Compound & Symmetry & Functional & Average distance from the Ca site to its 4 nearest neighbors [Å] \\
\hline
CaAg2SiSSe3 & Cm & DFT (PBEsol) & 2.885 \\